Calculated properties

Compound	Space group	Method	Result
RuPdAl2	Fm-3m	r2SCAN	mean Bader basin volume (Ru) 22.8 Å³; mean Bader basin volume (Pd) 20.5 Å³; mean Bader basin volume (Al) 5.4 Å³
Ni12Sn3Bi	P4/mmm	r2SCAN	mean Bader basin volume (Ni) 11.9 Å³; mean Bader basin volume (Sn) 14.9 Å³; mean Bader basin volume (Bi) 17.7 Å³
triclinic Eu2GeO4(CO3)	P-1, #2	r2SCAN	mean Bader basin volume (Eu) 14.9 Å³; mean Bader basin volume (Ge) 8.0 Å³; mean Bader basin volume (C) 2.9 Å³; mean Bader basin volume (O) 13.9 Å³
Ni5Ga2Si	I4/mmm	r2SCAN	mean Bader basin volume (Ni) 11.0 Å³; mean Bader basin volume (Ga) 11.5 Å³; mean Bader basin volume (Si) 11.4 Å³
tetragonal LaCo4Ge2	P4_2/mnm, #136	r2SCAN	mean Bader basin volume (La) 20.1 Å³; mean Bader basin volume (Co) 13.0 Å³; mean Bader basin volume (Ge) 17.6 Å³
rhombohedral Tl4CeY3Se8	R-3m, #166	r2SCAN+rVV10	mean Bader basin volume (Tl) 30.8 Å³; mean Bader basin volume (Ce) 20.9 Å³; mean Bader basin volume (Y) 15.4 Å³; mean Bader basin volume (Se) 34.5 Å³
trigonal AgZnRhF6	P-31c, #163	r2SCAN	mean Bader basin volume (Ag) 20.0 Å³; mean Bader basin volume (Zn) 8.8 Å³; mean Bader basin volume (Rh) 12.2 Å³; mean Bader basin volume (F) 14.1 Å³
orthorhombic Sc4MgIn3	Pmma, #51	r2SCAN	mean Bader basin volume (Sc) 14.6 Å³; mean Bader basin volume (Mg) 15.1 Å³; mean Bader basin volume (In) 35.1 Å³
cubic ZrRh2Cu	Fm-3m, #225	r2SCAN	mean Bader basin volume (Zr) 12.1 Å³; mean Bader basin volume (Rh) 17.9 Å³; mean Bader basin volume (Cu) 12.2 Å³
tetragonal Zr2Pd9Bi	P4/mmm, #123	r2SCAN	mean Bader basin volume (Zr) 12.4 Å³; mean Bader basin volume (Pd) 17.0 Å³; mean Bader basin volume (Bi) 19.4 Å³
rhombohedral Tl3CeBi3Se8	R-3m, #166	r2SCAN+rVV10	mean Bader basin volume (Tl) 31.0 Å³; mean Bader basin volume (Ce) 19.7 Å³; mean Bader basin volume (Bi) 23.9 Å³; mean Bader basin volume (Se) 34.2 Å³
Cs2Ag2PaTe4	C2/m	r2SCAN+rVV10	mean Bader basin volume (Cs) 38.8 Å³; mean Bader basin volume (Ag) 22.4 Å³; mean Bader basin volume (Pa) 23.4 Å³; mean Bader basin volume (Te) 43.1 Å³
orthorhombic Pd3Cu2Au3	Pmmm, #47	r2SCAN	mean Bader basin volume (Pd) 15.3 Å³; mean Bader basin volume (Cu) 11.2 Å³; mean Bader basin volume (Au) 17.5 Å³
KSc(SeO3)2	P63mc	r2SCAN	mean Bader basin volume (K) 20.0 Å³; mean Bader basin volume (Sc) 8.3 Å³; mean Bader basin volume (Se) 15.2 Å³; mean Bader basin volume (O) 16.0 Å³
Ta3Pd2	I4/mmm	r2SCAN	mean Bader basin volume (Ta) 16.2 Å³; mean Bader basin volume (Pd) 17.5 Å³
orthorhombic MgAuGa2	Cmcm, #63	r2SCAN	mean Bader basin volume (Mg) 6.7 Å³; mean Bader basin volume (Au) 28.0 Å³; mean Bader basin volume (Ga) 18.5 Å³
monoclinic Tm2Fe2Si2C	C2/m, #12	r2SCAN	mean Bader basin volume (Tm) 14.5 Å³; mean Bader basin volume (Fe) 13.2 Å³; mean Bader basin volume (Si) 18.5 Å³; mean Bader basin volume (C) 12.7 Å³
monoclinic PdPt5Te12	C2/m, #12	r2SCAN+rVV10	mean Bader basin volume (Pd) 18.0 Å³; mean Bader basin volume (Pt) 20.7 Å³; mean Bader basin volume (Te) 29.1 Å³
monoclinic Sm3Si2O6Cl5	C2/m, #12	r2SCAN	mean Bader basin volume (Sm) 16.5 Å³; mean Bader basin volume (Si) 2.7 Å³; mean Bader basin volume (O) 16.4 Å³; mean Bader basin volume (Cl) 33.1 Å³
Pb2CuUSe5	Cmc21	r2SCAN+rVV10	mean Bader basin volume (Pb) 25.8 Å³; mean Bader basin volume (Cu) 14.5 Å³; mean Bader basin volume (U) 19.5 Å³; mean Bader basin volume (Se) 30.0 Å³
cubic CsK2As	Fm-3m, #225	r2SCAN+rVV10	mean Bader basin volume (Cs) 37.5 Å³; mean Bader basin volume (K) 22.0 Å³; mean Bader basin volume (As) 55.5 Å³
trigonal BaRuV2O8	P-3, #147	r2SCAN	mean Bader basin volume (Ba) 24.3 Å³; mean Bader basin volume (Ru) 10.4 Å³; mean Bader basin volume (V) 7.8 Å³; mean Bader basin volume (O) 16.0 Å³
CoFe(PO4)2	P1	r2SCAN+U	mean Bader basin volume (Co) 8.4 Å³; mean Bader basin volume (Fe) 7.5 Å³; mean Bader basin volume (P) 2.8 Å³; mean Bader basin volume (O) 14.8 Å³
La3PtAg	C2/m	r2SCAN	mean Bader basin volume (La) 28.5 Å³; mean Bader basin volume (Pt) 32.6 Å³; mean Bader basin volume (Ag) 30.7 Å³